With transition-state theory on r2SCAN+rVV10, we obtain for the etch step (*Si)3SiF + HF(g) + HF(g) → (*Si)2SiF2 + *SiH + HF(g) (HF breaking the Si-Si back bond, with a second HF as the proton's relay) on mono-H-terminated Si(111), one H per top-layer Si (1.15 nm² cell) (remark: this method missed its lab check on barriers) a log10(k/s⁻¹) from the adsorbed state at 25 °C of -17.1, a log10(k/s⁻¹) from the adsorbed state at 250 °C of -4.4 and a log10(k/s⁻¹) from the adsorbed state at 600 °C of 2.4.
Calculations on the reaction GeCl2(g) + Cl* → GeCl3* (insertion in a surface bond) at a surface Ge atom next to Si on Cl-terminated Si(001)-(2×1) (2.36 nm² cell) with transition-state theory on HSE06-D3(BJ)//r2SCAN+rVV10 with a ωB97M-V cluster correction (remark: not checked against measurements) yield a log10(k/s⁻¹) from the adsorbed state at 800 °C of 7.6 and a log10(k/s⁻¹) from the adsorbed state at 1000 °C of 8.2.
Calculations on the etch step (*O)3SiH + HF(g) + HF(g) → (*O)2SiHF + *OH + HF(g) (HF breaking the Si-O back bond, with a second HF as the proton's relay) on α-cristobalite SiO2(101) with 4.9 Si-H per nm² (1.63 nm² cell) with transition-state theory on HSE06-D3(BJ)//r2SCAN+rVV10 with a CCSD(T) cluster correction (remark: r2SCAN+rVV10 missed its lab check on barriers) yield a log10(k/s⁻¹) for barrier crossing from the adsorbed state at 25 °C of -5.8, a log10(k/s⁻¹) for barrier crossing from the adsorbed state at 250 °C of 1.4 and a log10(k/s⁻¹) for barrier crossing from the adsorbed state at 600 °C of 5.1.
With transition-state theory on HSE06-D3(BJ)//r2SCAN+rVV10, we obtain for the reaction H* + H* → H2(g) (recombinative desorption) at two bonded surface atoms (Ga-H and As-H) on otherwise adsorbate-free GaAs(110) surface (1.35 nm² cell) (remark: r2SCAN+rVV10 missed its lab check on barriers; a higher saddle may lie on the way) a common logarithm of the reaction rate constant over the barrier (s⁻¹) at T = 400 °C of 2.8, a common logarithm of the reaction rate constant over the barrier (s⁻¹) at T = 550 °C of 4.7 and a common logarithm of the reaction rate constant over the barrier (s⁻¹) at T = 700 °C of 6.0.
With transition-state theory on rev-vdW-DF2//r2SCAN+rVV10, we obtain for the reaction C2H5* → H* + C2H4(g) (β-hydride elimination; the group's β H atom goes to the C atom that bore the alkyl) at two neighbouring atoms of a step's edge (C-C2H5 and C-H) on otherwise H-covered 4H-SiC(0001) with bilayer steps (2.62 nm² cell) (remark: not checked against measurements; a lower path may exist) a common logarithm of the reaction rate constant over the barrier (s⁻¹) at T = 1100 °C of 2.9, a common logarithm of the reaction rate constant over the barrier (s⁻¹) at T = 1350 °C of 4.7 and a common logarithm of the reaction rate constant over the barrier (s⁻¹) at T = 1600 °C of 6.1.
With transition-state theory on rev-vdW-DF2//r2SCAN+rVV10, we obtain for the reaction Ga(CH3)2* + H* → GaCH3* + CH4(g) (elimination from an adsorbed fragment; the group's CH3 leaves with the other site's H) at neighbouring atoms of two dimers in one row (Ge-Ga(CH3)2 and Ge-H) on otherwise H-terminated Ge(001)-(2×1) (2.56 nm² cell) (remark: not checked against measurements) a common logarithm of the reaction rate constant over the barrier (s⁻¹) at T = 300 °C of 0.3, a common logarithm of the reaction rate constant over the barrier (s⁻¹) at T = 400 °C of 2.1 and a common logarithm of the reaction rate constant over the barrier (s⁻¹) at T = 500 °C of 3.5.